Crystal	Space group	System	Functional	Remark	Result
TiTaMo2	P4/mmm	Sc substituting for Ta (Sc_Ta), substituted fraction x = 1/8	r2SCAN meta-GGA	-	substitutional energy 1.5 eV
PtNiCu2Al6	Cm	(010) surface plane, 8.3 Å thick layer	HSE06 hybrid DFT	-	calculated Eg 0.0 eV
CsRbO2Cl	Cm	(010) surface plane, 7.3 Å thick layer	mBEEF	doubtful: the cells may differ in a second way, such as a distortion that only some of them made, so their differences needn't come from the stated change	average DOS within approximately ±0.2 eV of the Fermi level 1.136 states/eV per atom
MgCd3Zn2Te5Se	Cm	-	r2SCAN meta-GGA	-	calculated Eg 1.2 eV
WIr2Ga	P4/mmm	(110) surface plane, 10.0 Å thick layer	HSEsol+SOC	doubtful: it includes the strain energy of another functional's geometry	surface formation energy 3.1 J/m2
CaY2Se4	P2/m	Bi substituting for Se (Bi_Se) (4-fold site), substituted fraction x = 1/16	DFT (PBEsol)	-	net spin magnetic moment per cell 1 Bohr magnetons; largest on-site spin moment 0.354 Bohr magnetons
Ir4Al	I4/m	(110) surface plane, 8.5 Å thick layer	HSE06 hybrid DFT	-	work function 5.1 eV
Pt2S3	C2/m	Se substituting for S (Se_S) (site 3 of 3), substituted fraction x = 1/18	r2SCAN+D3(BJ)	-	cell parameter a 6.199 Å; unit cell dimension b 3.579 Å; lattice parameter c 16.33 Å; mean distance between the dopant and its 3 nearest neighbours 2.420 Å; relative change in mean atomic volume 0.618 %
δ-LiAlO2	-	(110) surface plane, 8.2 Å thick layer	LAK	-	E_vac − E_CBM 1.8 eV
rock-salt HfC	-	Gd substituting for Hf (Gd_Hf), substituted fraction x = 1/16	r2SCAN meta-GGA	-	average DOS within approximately ±0.4 eV of the Fermi level 0.151 states/eV per atom; spin polarisation near the Fermi level 0.61 %; net spin magnetic moment per cell 6.871 Bohr magnetons; largest on-site spin moment 6.914 Bohr magnetons
Mg3Ir2RhIn3	P-62m	(10-10) surface plane, 13.2 Å thick layer	HISS	-	calculated Eg 0.0 eV
In3GaAs4	Pmm2	neutral native Ga interstitial (Ga_i), supercell size: 32 atoms, reference: pure elements	DFT (PBEsol)	-	formation energy 2.0 eV
Pt2ZnSi2	C2/m	(110) surface plane, 16.5 Å thick layer	DFT (PBEsol)	-	average DOS within approximately ±0.2 eV of the Fermi level 0.272 states/eV per atom
Co4InO8	F-43m	Ni substituting for Co (Ni_Co), substituted fraction x = 1/8	r2SCAN meta-GGA	-	cell parameter a 8.150 Å; mean distance between the dopant and its 6 nearest neighbours 1.895 Å; relative change in mean atomic volume 0.078 %
CsAsH2	Cm	neutral vacant As site (Va_As), calculated in a cell of 48 atoms	DFT (PBEsol)	doubtful: a label or description may not fit the structure that was computed	avg. 1NN radial relaxation around the defect (+ outward, − inward) -0.760 Å
TiRh8	-	thin film exposing the (110) face, ~11 Å thick ({100} of the parent cubic lattice), outermost Rh replaced by Pt	HSE06 hybrid DFT	-	calculated Eg 0.0 eV
CaRuRhAs2	I-4m2	-	PET-OMAD-S (machine-learned potential)	doubtful: it relaxed to a cell whose proportions differ from the given one's by over 8%; without LO-TO splitting	ω_max(Γ) 264 cm-1
Hg2Zn2Se3Te	P-4m2	neutral Zn-on-Se antisite defect (Zn_Se) (next to 4 Zn), supercell size: 32 atoms, reference: pure elements	DFT (PBEsol)	-	formation energy 3.7 eV
Ba2ScP2	C2/c	neutral vacant Ba site (Va_Ba), calculated in a cell of 30 atoms	BLYP	-	average DOS within approximately ±0.4 eV of the Fermi level 0.603 states/eV per atom
TiGeO4	I-4m2	(100) surface plane, 7.4 Å thick layer	r2SCAN meta-GGA	-	calculated Eg 3.4 eV
YMnGe	Pnma	-	MS1	-	average DOS within approximately ±0.4 eV of the Fermi level 0.658 states/eV per atom; largest on-site spin moment 3.560 Bohr magnetons
scheelite-type SrMoO4	I41/a	Sc substituting for Sr, 1 in 4	N12	doubtful	net spin magnetic moment per cell 0.409 Bohr magnetons; largest on-site spin moment 0.158 Bohr magnetons
Ta5Mo4	P-3m1	Mn substituting for Mo (Mn_Mo) (next to 8 Ta), substituted fraction x = 1/16	DFT (PBEsol)	-	average DOS within approximately ±0.4 eV of the Fermi level 0.754 states/eV per atom
Au4InSnSb2	I4/mmm	(100) surface, 5.6 Å film	MS-B86bl	doubtful	average DOS within approximately ±0.2 eV of the Fermi level 0.529 states/eV per atom